Calculated properties

According to r²SCAN+rVV10, CsNa$_2$CrS$_4$ (I$\bar{4}$2m, no. 121) has an electron effective mass for density of states calculations of 1.7 m0, a conduction band effective density of states N$_c$ at room temperature of 5.6e+19 cm^-3, an E(next same-spin CB) − E(lowest CB) of 0.88 eV, a m$_h$ of 4.2 m0, a hole density-of-states effective mass of 4.7 m0 and a valence band effective density of states N$_v$ at room temperature of 2.5e+20 cm^-3.

At the r2SCAN level, SrYGa$_4$ (I$\bar{4}$m2, no. 119) shows a reflectance at 450 nm of 43 %, a reflectance at 550 nm of 42 %, a reflectance at 633 nm of 45 % and a reflectance at 650 nm of 46 %.

According to r2SCAN, BaSc$_2$(SeO$_3$)$_4$ (P$\bar{1}$, no. 2) has a 5p orbital population per Ba atom (occupied states) of 6.0, a DOS-weighted average of E − E$_{VBM}$ over occupied Ba 5p states of -10.71 eV, a 3d orbital population per Sc atom (occupied states) of 1.2, a DOS-weighted average of E − E$_{VBM}$ over occupied Sc 3d states of -3.16 eV, a 4p orbital population per Se atom (occupied states) of 2.1 and a DOS-weighted average of E − E$_{VBM}$ over occupied Se 4p states of -4.76 eV.

At the r²SCAN shifted to the HSE06 gap level, Li$_5$SbS$_4$Cl$_2$ (Amm2, no. 38) shows a n$_a$(589 nm) of 2.10, a real part of the refractive index for E ∥ b at 589 nm of 2.11 and a refractive index n$_c$ at 589 nm of 2.15.

At the r2SCAN level, PdAuSn$_4$ (P2$_1$/c, no. 14) shows an absorption cross section per unit volume of a small sphere in water from 400 to 700 nm of 11 μm²/μm³ and an absorption cross section per unit volume of a small sphere in water from 700 to 1350 nm of 3.2 μm²/μm³.

At the r²SCAN+rVV10 level, hexagonal GeSb4Te7 (P-3m1) shows a 4s orbital population per Ge atom (occupied states) of 1.9, a DOS-weighted average of E − E$_{VBM}$ over occupied Ge 4s states of -7.58 eV, a 4p orbital population per Ge atom (occupied states) of 2.2, a 5s orbital population per Sb atom (occupied states) of 1.9, a DOS-weighted average of E − E$_{VBM}$ over occupied Sb 5s states of -9.24 eV and a 5p orbital population per Sb atom (occupied states) of 2.8.

At the r2SCAN level, LaSc$_2$Zn$_9$ (R$\bar{3}$m, no. 166) shows an absorption cross section per unit volume of a small sphere in water from 400 to 700 nm of 17 μm²/μm³ and an absorption cross section per unit volume of a small sphere in water from 700 to 1350 nm of 5.7 μm²/μm³.

At the r2SCAN level, Cs$_2$Ti(IO$_3$)$_6$ (R$\bar{3}$, no. 148) shows an elastic stiffness constant C$_{11}$ of 63.6 GPa, an elastic stiffness constant C$_{12}$ of 19.4 GPa, an elastic stiffness constant C$_{13}$ of 5.2 GPa, an elastic stiffness constant C$_{33}$ of 51.4 GPa, an elastic stiffness constant C$_{44}$ of 17.8 GPa and an elastic stiffness constant C$_{14}$ of -3.5 GPa.

According to r²SCAN shifted to the HSE06 gap, Zn$_2$ScO$_2$(PO$_4$) (C2/c, no. 15) has a threshold energy for direct absorption of 1 per micrometer of 5.02 eV, a theoretical offset of the absorption onset above the band gap of 0.07 eV, a threshold energy for direct absorption of 10 per micrometer of 6.04 eV, a direct absorption coefficient at 589 nm of 0.00 per μm and an ideal solar cell efficiency for a 0.5 μm thick absorber with direct absorption only of 0.0 %.

According to r2SCAN, Zr3Pd2PtGa3 (P-6) has a ⟨V$_{Bader}$⟩(Zr) of 13.9 Å³, a ⟨V$_{Bader}$⟩(Pd) of 20.9 Å³, a ⟨V$_{Bader}$⟩(Pt) of 24.2 Å³ and a ⟨V$_{Bader}$⟩(Ga) of 16.4 Å³.

According to HSE06, YTcO$_4$Br (C2/m, no. 12) has a largest magnitude of the magnetisation integrated over one Tc-centred atomic sphere of 0.42 Bohr magnetons.

According to r2SCAN, tin-119 Mössbauer spectra of BaPtSn$_3$ (I4mm, no. 107) has a mean IS (vs. CaSnO$_3$ or SnO$_2$) of 2.15 mm/s.

At the r²SCAN+U level, Mn$_2$Cm$_2$O$_7$ (Fd$\bar{3}$m, no. 227) shows an absorption cross section per unit volume of a small sphere in water from 400 to 700 nm of 11 μm²/μm³ and an absorption cross section per unit volume of a small sphere in water from 700 to 1350 nm of 4.9 μm²/μm³.

According to r²SCAN+rVV10 shifted to the HSE06 gap, CuP$_4$S$_3$Br (Cmce, no. 64) has a theoretical offset of the absorption onset above the band gap of 0.31 eV, a threshold energy for direct absorption of 10 per micrometer of 3.72 eV, a direct absorption coefficient at 589 nm of 0.00 per μm and an ideal solar cell efficiency for a 0.5 μm thick absorber with direct absorption only of 5.0 %.

According to r2SCAN, Cr$_2$TeSe$_2$ (Immm, no. 71) has an elastic stiffness constant C$_{11}$ of 109 GPa, an elastic stiffness constant C$_{12}$ of 31.0 GPa, an elastic stiffness constant C$_{13}$ of 38.0 GPa, an elastic stiffness constant C$_{22}$ of 143 GPa, an elastic stiffness constant C$_{23}$ of 32.4 GPa and an elastic stiffness constant C$_{33}$ of 82.5 GPa.

According to HSE06, Hg$_2$As$_3$Cl (C2/c, no. 15) has a theoretical VBM–CBM gap of 1.5 eV.